Relaxed structures from a DFT study of C2H6 adsorbed on bare θ-TaN(0001), ending in Ta

They can include metastable forms and reference structures, such as a clean host or a free molecule. Learned potentials proposed many of the starting structures, and made any amorphous part.

A slab (C2H6N36Ta48), relaxed in r2SCAN+rVV10 with the first 36 atoms held:
92
Lattice="10.1499 0 0 -5.0749 8.79 0 0 0 30" pbc="T T F"
Ta 0 0 5
Ta 5.075 0 5
Ta 2.537 1.465 5
Ta 7.612 1.465 5
Ta 0 2.93 5
Ta 5.075 2.93 5
Ta -2.537 4.395 5
Ta 2.537 4.395 5
Ta 0 5.86 5
Ta 5.075 5.86 5
Ta -2.537 7.325 5
Ta 2.537 7.325 5
N 3.383 0 6.44
N 8.458 0 6.44
N 0.846 1.465 6.44
N 5.921 1.465 6.44
N -1.692 2.93 6.44
N 3.383 2.93 6.44
N 0.846 4.395 6.44
N 5.921 4.395 6.44
N -1.692 5.86 6.44
N 3.383 5.86 6.44
N -4.229 7.325 6.44
N 0.846 7.325 6.44
Ta 0 0 7.88
Ta 5.075 0 7.88
Ta 2.537 1.465 7.88
Ta 7.612 1.465 7.88
Ta 0 2.93 7.88
Ta 5.075 2.93 7.88
Ta -2.537 4.395 7.88
Ta 2.537 4.395 7.88
Ta 0 5.86 7.88
Ta 5.075 5.86 7.88
Ta -2.537 7.325 7.88
Ta 2.537 7.325 7.88
N 8.458 -0.001 9.322
N 0.845 1.464 9.322
N 5.92 1.464 9.322
N 3.383 2.93 9.322
N 8.456 2.931 9.325
N 0.845 4.394 9.322
N 5.923 4.394 9.325
N -1.693 5.857 9.325
N 3.383 5.859 9.322
N -4.229 7.324 9.322
N 0.845 7.324 9.322
N -1.692 8.789 9.322
Ta 0 0.001 10.767
Ta 2.538 1.466 10.766
Ta 7.611 1.466 10.769
Ta -0.001 2.933 10.77
Ta 5.077 2.93 10.769
Ta -2.537 4.394 10.78
Ta 2.539 4.395 10.768
Ta -0.001 5.857 10.77
Ta 5.077 5.86 10.77
Ta -2.538 7.324 10.769
Ta 2.537 7.324 10.767
Ta -0.001 8.789 10.767
N 3.381 -0.001 12.174
N 0.843 1.467 12.173
N 5.918 1.461 12.175
N 3.385 2.928 12.174
N 8.456 2.932 12.189
N 0.848 4.394 12.179
N 5.927 4.394 12.189
N -1.694 5.856 12.19
N 3.385 5.859 12.175
N -4.231 7.326 12.176
N 0.843 7.32 12.174
N 3.381 8.788 12.174
Ta 10.144 -0.001 13.645
Ta 7.615 1.441 13.639
Ta 2.534 1.465 13.642
Ta 0.012 2.905 13.638
Ta 5.062 2.925 13.64
Ta 2.542 4.393 13.644
Ta 0.009 5.879 13.639
Ta 5.062 5.858 13.64
Ta -2.534 7.345 13.637
Ta 2.534 7.32 13.643
Ta -0.005 8.788 13.643
Ta 7.605 4.391 13.716
H -1.466 4.222 15.723
H 6.895 4.601 15.886
C -2.314 4.374 16.44
H 7.388 2.276 16.721
H -2.064 5.285 16.986
C 7.656 3.152 17.317
H -1.575 2.922 17.859
H 6.861 3.315 18.047

A slab (C2H6N36Ta48), relaxed in r2SCAN+rVV10 with the first 36 atoms held:
92
Lattice="10.1499 0 0 -5.0749 8.79 0 0 0 30" pbc="T T F"
Ta 0 0 5
Ta 5.075 0 5
Ta 2.537 1.465 5
Ta 7.612 1.465 5
Ta 0 2.93 5
Ta 5.075 2.93 5
Ta -2.537 4.395 5
Ta 2.537 4.395 5
Ta 0 5.86 5
Ta 5.075 5.86 5
Ta -2.537 7.325 5
Ta 2.537 7.325 5
N 3.383 0 6.44
N 8.458 0 6.44
N 0.846 1.465 6.44
N 5.921 1.465 6.44
N -1.692 2.93 6.44
N 3.383 2.93 6.44
N 0.846 4.395 6.44
N 5.921 4.395 6.44
N -1.692 5.86 6.44
N 3.383 5.86 6.44
N -4.229 7.325 6.44
N 0.846 7.325 6.44
Ta 0 0 7.88
Ta 5.075 0 7.88
Ta 2.537 1.465 7.88
Ta 7.612 1.465 7.88
Ta 0 2.93 7.88
Ta 5.075 2.93 7.88
Ta -2.537 4.395 7.88
Ta 2.537 4.395 7.88
Ta 0 5.86 7.88
Ta 5.075 5.86 7.88
Ta -2.537 7.325 7.88
Ta 2.537 7.325 7.88
N 8.458 -0.001 9.322
N 0.845 1.464 9.322
N 5.92 1.464 9.322
N -1.693 2.931 9.324
N 3.383 2.929 9.322
N 0.845 4.394 9.322
N 5.922 4.394 9.324
N -1.693 5.858 9.324
N 3.383 5.859 9.322
N -4.229 7.324 9.322
N 0.845 7.324 9.323
N -1.692 8.789 9.322
Ta 0 0 10.768
Ta 5.074 -0.001 10.768
Ta 2.538 1.465 10.768
Ta 7.612 1.466 10.769
Ta 0 2.931 10.77
Ta 5.076 2.93 10.769
Ta -2.538 4.394 10.775
Ta 2.538 4.395 10.768
Ta -0.001 5.859 10.769
Ta 5.076 5.86 10.77
Ta -2.538 7.324 10.769
Ta 2.537 7.325 10.768
N 0.844 1.464 12.176
N 5.919 1.463 12.177
N -1.693 2.931 12.185
N 3.384 2.928 12.176
N 0.847 4.394 12.177
N 5.923 4.394 12.185
N -1.694 5.855 12.185
N 3.383 5.858 12.176
N 0.845 7.322 12.175
N 5.919 7.325 12.177
N -1.693 8.788 12.176
N 3.382 8.789 12.175
Ta 2.536 1.461 13.645
Ta 7.617 1.451 13.638
Ta 0.006 2.917 13.643
Ta 5.062 2.929 13.64
Ta 2.536 4.393 13.644
Ta 0.005 5.866 13.64
Ta 5.063 5.859 13.643
Ta -2.535 7.331 13.641
Ta 2.534 7.322 13.645
Ta -0.002 8.788 13.645
Ta 5.073 8.787 13.645
Ta -2.537 4.395 13.686
H -2.203 4.822 15.894
H 7.05 3.338 16.418
H -0.634 2.971 16.702
C 7.699 4.15 16.753
C -1.167 3.642 17.382
H 7.118 4.792 17.419
H -0.493 4.463 17.633
H -1.378 3.082 18.295

A slab (C2H6N36Ta48), relaxed in r2SCAN+rVV10 with the first 36 atoms held:
92
Lattice="10.1499 0 0 -5.0749 8.79 0 0 0 30" pbc="T T F"
Ta 0 0 5
Ta 5.075 0 5
Ta 2.537 1.465 5
Ta 7.612 1.465 5
Ta 0 2.93 5
Ta 5.075 2.93 5
Ta -2.537 4.395 5
Ta 2.537 4.395 5
Ta 0 5.86 5
Ta 5.075 5.86 5
Ta -2.537 7.325 5
Ta 2.537 7.325 5
N 3.383 0 6.44
N 8.458 0 6.44
N 0.846 1.465 6.44
N 5.921 1.465 6.44
N -1.692 2.93 6.44
N 3.383 2.93 6.44
N 0.846 4.395 6.44
N 5.921 4.395 6.44
N -1.692 5.86 6.44
N 3.383 5.86 6.44
N -4.229 7.325 6.44
N 0.846 7.325 6.44
Ta 0 0 7.88
Ta 5.075 0 7.88
Ta 2.537 1.465 7.88
Ta 7.612 1.465 7.88
Ta 0 2.93 7.88
Ta 5.075 2.93 7.88
Ta -2.537 4.395 7.88
Ta 2.537 4.395 7.88
Ta 0 5.86 7.88
Ta 5.075 5.86 7.88
Ta -2.537 7.325 7.88
Ta 2.537 7.325 7.88
N 0.844 1.462 9.325
N 5.921 1.464 9.322
N -1.692 2.929 9.322
N 3.382 2.929 9.322
N 0.845 4.394 9.322
N 5.92 4.395 9.322
N -1.693 5.859 9.322
N 3.383 5.859 9.322
N -4.231 7.327 9.325
N 0.845 7.324 9.322
N -1.693 8.789 9.322
N 3.385 8.789 9.325
Ta 5.075 0 10.767
Ta 10.149 0 10.78
Ta 2.537 1.464 10.769
Ta 7.615 1.465 10.77
Ta -0.002 2.927 10.77
Ta 5.075 2.93 10.766
Ta -2.538 4.396 10.768
Ta 2.537 4.394 10.767
Ta -0.001 5.859 10.767
Ta 5.074 5.861 10.769
Ta -2.539 7.327 10.77
Ta 2.539 7.324 10.769
N 0.843 1.46 12.19
N 5.923 1.464 12.174
N 3.383 2.928 12.174
N 8.456 2.931 12.179
N 0.843 4.39 12.174
N 5.918 4.395 12.174
N -1.694 5.861 12.175
N 3.381 5.856 12.175
N 0.845 7.322 12.174
N 5.916 7.33 12.189
N -1.69 8.789 12.176
N 3.386 8.789 12.189
Ta 2.552 1.477 13.638
Ta 7.585 1.463 13.637
Ta 0.012 2.946 13.639
Ta 5.077 2.927 13.642
Ta 2.538 4.389 13.643
Ta 7.608 4.398 13.644
Ta 5.077 5.846 13.639
Ta -0.003 5.854 13.643
Ta -2.533 7.313 13.64
Ta 2.515 7.315 13.639
Ta 0.002 8.785 13.645
Ta 5.075 8.781 13.716
H 9.476 0.846 15.739
H -4.585 8.225 15.886
C 9.999 0.155 16.448
H 3.268 7.573 16.696
H 0.537 0.788 17.009
C 3.919 8.204 17.307
H 8.362 0.112 17.858
H 4.427 7.56 18.027

A slab (C2H6N36Ta48), relaxed in r2SCAN+rVV10 with the first 36 atoms held:
92
Lattice="10.1499 0 0 -5.0749 8.79 0 0 0 30" pbc="T T F"
Ta 0 0 5
Ta 5.075 0 5
Ta 2.537 1.465 5
Ta 7.612 1.465 5
Ta 0 2.93 5
Ta 5.075 2.93 5
Ta -2.537 4.395 5
Ta 2.537 4.395 5
Ta 0 5.86 5
Ta 5.075 5.86 5
Ta -2.537 7.325 5
Ta 2.537 7.325 5
N 3.383 0 6.44
N 8.458 0 6.44
N 0.846 1.465 6.44
N 5.921 1.465 6.44
N -1.692 2.93 6.44
N 3.383 2.93 6.44
N 0.846 4.395 6.44
N 5.921 4.395 6.44
N -1.692 5.86 6.44
N 3.383 5.86 6.44
N -4.229 7.325 6.44
N 0.846 7.325 6.44
Ta 0 0 7.88
Ta 5.075 0 7.88
Ta 2.537 1.465 7.88
Ta 7.612 1.465 7.88
Ta 0 2.93 7.88
Ta 5.075 2.93 7.88
Ta -2.537 4.395 7.88
Ta 2.537 4.395 7.88
Ta 0 5.86 7.88
Ta 5.075 5.86 7.88
Ta -2.537 7.325 7.88
Ta 2.537 7.325 7.88
N 0.845 1.464 9.322
N 5.92 1.465 9.322
N 3.383 2.929 9.322
N 8.458 2.929 9.322
N 0.846 4.395 9.322
N 5.919 4.396 9.325
N -1.692 5.859 9.322
N 3.385 5.859 9.325
N 0.845 7.324 9.322
N 5.919 7.322 9.325
N -1.693 8.789 9.322
N 3.383 8.789 9.322
Ta 5.074 0 10.767
Ta 2.537 1.464 10.768
Ta 7.612 1.465 10.767
Ta 0.001 2.929 10.767
Ta 5.073 2.932 10.769
Ta -2.538 4.396 10.769
Ta 2.54 4.395 10.77
Ta 0 5.86 10.767
Ta 5.074 5.859 10.78
Ta -2.539 7.323 10.769
Ta 2.539 7.326 10.769
Ta 5.074 8.788 10.769
N 8.456 0.001 12.176
N 0.844 1.462 12.175
N 5.917 1.466 12.173
N -1.691 2.929 12.174
N 3.381 2.927 12.179
N 0.849 4.393 12.174
N 5.919 4.397 12.189
N -1.689 5.859 12.176
N 3.385 5.859 12.191
N 0.845 7.325 12.174
N 5.916 7.317 12.188
N -1.694 8.787 12.174
Ta 0.003 0.006 13.639
Ta 5.07 0.001 13.643
Ta 2.534 1.459 13.644
Ta 7.612 1.467 13.645
Ta 0.002 2.926 13.643
Ta 5.088 2.908 13.636
Ta -2.52 4.379 13.64
Ta 2.511 4.397 13.638
Ta 0.001 5.86 13.645
Ta -2.53 7.329 13.639
Ta 2.514 7.33 13.639
Ta 5.079 5.862 13.712
H 4.654 4.844 15.732
H 5.263 6.558 15.944
C 4.974 5.623 16.47
H 7.004 4.91 16.705
H 4.072 5.863 17.034
C 6.119 5.106 17.318
H 5.848 4.177 17.82
H 6.397 5.838 18.078

A slab (C2H6N36Ta48), relaxed in r2SCAN+rVV10 with the first 36 atoms held:
92
Lattice="10.1499 0 0 -5.0749 8.79 0 0 0 30" pbc="T T F"
Ta 0 0 5
Ta 5.075 0 5
Ta 2.537 1.465 5
Ta 7.612 1.465 5
Ta 0 2.93 5
Ta 5.075 2.93 5
Ta -2.537 4.395 5
Ta 2.537 4.395 5
Ta 0 5.86 5
Ta 5.075 5.86 5
Ta -2.537 7.325 5
Ta 2.537 7.325 5
N 3.383 0 6.44
N 8.458 0 6.44
N 0.846 1.465 6.44
N 5.921 1.465 6.44
N -1.692 2.93 6.44
N 3.383 2.93 6.44
N 0.846 4.395 6.44
N 5.921 4.395 6.44
N -1.692 5.86 6.44
N 3.383 5.86 6.44
N -4.229 7.325 6.44
N 0.846 7.325 6.44
Ta 0 0 7.88
Ta 5.075 0 7.88
Ta 2.537 1.465 7.88
Ta 7.612 1.465 7.88
Ta 0 2.93 7.88
Ta 5.075 2.93 7.88
Ta -2.537 4.395 7.88
Ta 2.537 4.395 7.88
Ta 0 5.86 7.88
Ta 5.075 5.86 7.88
Ta -2.537 7.325 7.88
Ta 2.537 7.325 7.88
N 3.381 0.002 9.325
N 8.458 -0.001 9.322
N 0.848 1.464 9.325
N 5.92 1.464 9.322
N -1.692 2.929 9.322
N 3.381 2.927 9.325
N 0.845 4.394 9.322
N 5.92 4.394 9.322
N -1.692 5.86 9.322
N 3.383 5.859 9.322
N -4.229 7.324 9.322
N 0.845 7.324 9.322
Ta 0.001 0 10.769
Ta 5.074 0.002 10.77
Ta 2.536 1.465 10.78
Ta 7.613 1.465 10.767
Ta 0.003 2.93 10.77
Ta 5.074 2.929 10.769
Ta -2.537 4.396 10.767
Ta 2.536 4.392 10.769
Ta -0.001 5.861 10.768
Ta 5.074 5.859 10.767
Ta -2.539 7.327 10.77
Ta 2.537 7.325 10.766
N 3.378 0.005 12.189
N 0.848 1.464 12.191
N 5.923 1.464 12.175
N -1.689 2.928 12.174
N 3.381 2.925 12.189
N 0.844 4.396 12.179
N 5.921 4.394 12.174
N -1.694 5.861 12.175
N 3.38 5.856 12.173
N 0.844 7.326 12.175
N 5.918 7.322 12.175
N 3.382 8.787 12.174
Ta 7.613 1.459 13.645
Ta -0.028 2.927 13.64
Ta 5.091 2.941 13.637
Ta -2.536 4.392 13.643
Ta 2.549 4.412 13.636
Ta -0.004 5.863 13.645
Ta 5.074 5.855 13.644
Ta -2.534 7.313 13.64
Ta 2.534 7.319 13.642
Ta 0.006 8.78 13.64
Ta 5.052 8.78 13.639
Ta 2.542 1.457 13.715
H 1.977 2.415 15.735
H 2.881 0.823 15.884
C 2.419 1.67 16.445
H 4.271 2.747 16.747
H 1.573 1.242 16.983
C 3.446 2.34 17.336
H 2.998 3.16 17.899
H 3.863 1.625 18.048

A slab (C2H6N36Ta48), relaxed in rev-vdW-DF2 with the first 36 atoms held:
92
Lattice="10.1844 0 0 -5.0922 8.8199 0 0 0 30.102" pbc="T T F"
Ta 0 0 5.017
Ta 5.092 0 5.017
Ta 2.546 1.47 5.017
Ta 7.638 1.47 5.017
Ta 0 2.94 5.017
Ta 5.092 2.94 5.017
Ta -2.546 4.41 5.017
Ta 2.546 4.41 5.017
Ta 0 5.88 5.017
Ta 5.092 5.88 5.017
Ta -2.546 7.35 5.017
Ta 2.546 7.35 5.017
N 3.394 0 6.462
N 8.487 0 6.462
N 0.849 1.47 6.462
N 5.941 1.47 6.462
N -1.698 2.94 6.462
N 3.395 2.94 6.462
N 0.849 4.41 6.462
N 5.941 4.41 6.462
N -1.698 5.88 6.462
N 3.394 5.88 6.462
N -4.243 7.35 6.462
N 0.849 7.35 6.462
Ta 0 0 7.907
Ta 5.092 0 7.907
Ta 2.546 1.47 7.907
Ta 7.638 1.47 7.907
Ta 0 2.94 7.907
Ta 5.092 2.94 7.907
Ta -2.546 4.41 7.907
Ta 2.546 4.41 7.907
Ta 0 5.88 7.907
Ta 5.092 5.88 7.907
Ta -2.546 7.35 7.907
Ta 2.546 7.35 7.907
N 3.394 -0.001 9.354
N 8.487 -0.001 9.354
N 0.848 1.469 9.354
N 5.941 1.469 9.354
N -1.698 2.94 9.355
N 3.394 2.94 9.354
N 0.848 4.41 9.354
N 5.941 4.41 9.355
N -1.698 5.879 9.355
N 3.394 5.879 9.354
N -4.244 7.349 9.354
N 0.848 7.349 9.355
Ta 0 0 10.805
Ta 5.092 0 10.805
Ta 2.546 1.47 10.805
Ta 7.638 1.47 10.806
Ta 0 2.94 10.805
Ta 5.093 2.94 10.805
Ta -2.546 4.41 10.807
Ta 2.546 4.41 10.805
Ta 0 5.88 10.806
Ta 5.092 5.88 10.806
Ta -2.546 7.35 10.806
Ta 2.546 7.35 10.806
N 8.486 -0.001 12.221
N 0.848 1.468 12.22
N 5.94 1.469 12.221
N 3.394 2.939 12.22
N 8.486 2.94 12.222
N 0.848 4.409 12.22
N 5.942 4.409 12.223
N -1.699 5.877 12.223
N 3.394 5.879 12.22
N 0.848 7.349 12.22
N 5.94 7.349 12.221
N -1.698 8.819 12.221
Ta 5.091 0 13.688
Ta 2.545 1.467 13.689
Ta 7.64 1.466 13.688
Ta 0.001 2.936 13.684
Ta 5.088 2.938 13.684
Ta 2.544 4.408 13.688
Ta 7.637 4.409 13.7
Ta 0 5.88 13.686
Ta 5.089 5.877 13.686
Ta -2.547 7.349 13.687
Ta 2.545 7.348 13.689
Ta 5.091 8.817 13.688
H 7.298 4.306 16.317
H 7.923 1.859 16.704
H -1.309 4.171 17.137
C 7.801 3.967 17.249
C 7.519 2.495 17.513
H 6.44 2.294 17.582
H 7.41 4.614 18.049
H 7.989 2.159 18.45

A slab (C2H6N36Ta48), relaxed in vdW-DF2 with the first 36 atoms held:
92
Lattice="10.427 0 0 -5.2135 9.03 0 0 0 30.819" pbc="T T F"
Ta 0 0 5.137
Ta 5.214 0 5.137
Ta 2.606 1.505 5.137
Ta 7.82 1.505 5.137
Ta 0 3.01 5.137
Ta 5.214 3.01 5.137
Ta -2.606 4.515 5.137
Ta 2.606 4.515 5.137
Ta 0 6.02 5.137
Ta 5.213 6.02 5.137
Ta -2.606 7.525 5.137
Ta 2.606 7.525 5.137
N 3.475 0 6.616
N 8.689 0 6.616
N 0.869 1.505 6.616
N 6.083 1.505 6.616
N -1.738 3.01 6.616
N 3.475 3.01 6.616
N 0.869 4.515 6.616
N 6.083 4.515 6.616
N -1.738 6.02 6.616
N 3.475 6.02 6.616
N -4.345 7.525 6.616
N 0.869 7.525 6.616
Ta 0 0 8.095
Ta 5.214 0 8.095
Ta 2.606 1.505 8.095
Ta 7.82 1.505 8.095
Ta 0 3.01 8.095
Ta 5.214 3.01 8.095
Ta -2.606 4.515 8.095
Ta 2.606 4.515 8.095
Ta 0 6.02 8.095
Ta 5.213 6.02 8.095
Ta -2.606 7.525 8.095
Ta 2.606 7.525 8.095
N 3.475 -0.001 9.577
N 8.689 -0.001 9.577
N 0.868 1.504 9.577
N 6.082 1.504 9.577
N -1.738 3.009 9.577
N 3.475 3.009 9.577
N 0.868 4.514 9.577
N 6.082 4.514 9.577
N -1.738 6.019 9.577
N 3.475 6.019 9.577
N -4.345 7.524 9.577
N 0.868 7.524 9.577
Ta 0 0 11.064
Ta 5.213 0 11.064
Ta 2.607 1.505 11.064
Ta 7.82 1.505 11.064
Ta 0 3.01 11.064
Ta 5.213 3.01 11.064
Ta -2.607 4.515 11.064
Ta 2.607 4.515 11.064
Ta 0 6.02 11.064
Ta 5.213 6.02 11.064
Ta -2.607 7.525 11.064
Ta 2.607 7.525 11.064
N 0.868 1.503 12.503
N 6.082 1.503 12.503
N 3.475 3.008 12.503
N 8.688 3.008 12.502
N 0.868 4.513 12.503
N 6.081 4.513 12.503
N -1.739 6.018 12.503
N 3.475 6.018 12.503
N 0.868 7.523 12.503
N 6.081 7.523 12.503
N -1.739 9.028 12.503
N 3.475 9.029 12.503
Ta 2.605 1.502 14.022
Ta 7.819 1.502 14.022
Ta -0.001 3.007 14.02
Ta 5.211 3.007 14.02
Ta 2.605 4.512 14.022
Ta 7.819 4.512 14.022
Ta -0.001 6.018 14.022
Ta 5.212 6.016 14.022
Ta -2.608 7.522 14.022
Ta 2.605 7.522 14.022
Ta -0.002 9.028 14.022
Ta 5.212 9.026 14.022
H 7.559 1.712 17.297
H -2.298 4.201 17.31
H 9.11 1.998 18.091
C 8.036 2.189 18.161
C 7.736 3.697 18.199
H 6.66 3.889 18.238
H 7.662 1.687 19.057
H -2.234 4.17 19.071

A slab (C2H6N36Ta48), relaxed in RPBE with the first 36 atoms held:
92
Lattice="10.2676 0 0 -5.1338 8.892 0 0 0 30.348" pbc="T T F"
Ta 0 0 5.058
Ta 5.134 0 5.058
Ta 2.566 1.482 5.058
Ta 7.7 1.482 5.058
Ta 0 2.964 5.058
Ta 5.134 2.964 5.058
Ta -2.566 4.446 5.058
Ta 2.566 4.446 5.058
Ta 0 5.928 5.058
Ta 5.134 5.928 5.058
Ta -2.566 7.41 5.058
Ta 2.566 7.41 5.058
N 3.422 0 6.515
N 8.556 0 6.515
N 0.856 1.482 6.515
N 5.99 1.482 6.515
N -1.712 2.964 6.515
N 3.422 2.964 6.515
N 0.856 4.446 6.515
N 5.99 4.446 6.515
N -1.712 5.928 6.515
N 3.422 5.928 6.515
N -4.278 7.41 6.515
N 0.856 7.41 6.515
Ta 0 0 7.971
Ta 5.134 0 7.971
Ta 2.566 1.482 7.971
Ta 7.7 1.482 7.971
Ta 0 2.964 7.971
Ta 5.134 2.964 7.971
Ta -2.566 4.446 7.971
Ta 2.566 4.446 7.971
Ta 0 5.928 7.971
Ta 5.134 5.928 7.971
Ta -2.566 7.41 7.971
Ta 2.566 7.41 7.971
N 3.422 -0.001 9.431
N 0.855 1.481 9.431
N 5.989 1.481 9.431
N 3.422 2.963 9.431
N 8.556 2.963 9.431
N 0.855 4.445 9.431
N 5.989 4.445 9.431
N -1.712 5.927 9.431
N 3.422 5.927 9.431
N -4.279 7.409 9.431
N 0.855 7.409 9.431
N 3.422 8.891 9.431
Ta 0 0 10.894
Ta 5.134 0 10.894
Ta 2.567 1.482 10.894
Ta 7.701 1.482 10.894
Ta 0 2.964 10.894
Ta 5.134 2.964 10.894
Ta -2.567 4.446 10.894
Ta 2.567 4.446 10.894
Ta 0 5.928 10.894
Ta 5.134 5.928 10.894
Ta -2.567 7.41 10.894
Ta 2.567 7.41 10.894
N 0.855 1.48 12.318
N 5.989 1.48 12.318
N 3.422 2.962 12.318
N 8.556 2.962 12.318
N 0.855 4.444 12.318
N 5.989 4.444 12.318
N -1.712 5.927 12.318
N 3.422 5.926 12.318
N 0.855 7.409 12.318
N 5.989 7.409 12.318
N -1.712 8.89 12.318
N 3.422 8.89 12.318
Ta 2.565 1.48 13.798
Ta 7.699 1.48 13.798
Ta -0.001 2.962 13.798
Ta 5.133 2.962 13.798
Ta 2.566 4.444 13.798
Ta 7.699 4.444 13.798
Ta -0.001 5.926 13.798
Ta 5.132 5.926 13.798
Ta -2.568 7.408 13.799
Ta 2.566 7.408 13.798
Ta -0.001 8.89 13.799
Ta 5.132 8.89 13.798
H 6.677 4.482 18.497
H -1.743 6.238 18.659
H -3.337 7.017 18.664
C -2.68 6.338 19.227
C 6.921 4.971 19.452
H 7.578 4.291 20.014
H 5.984 5.071 20.02
H -2.437 6.827 20.182
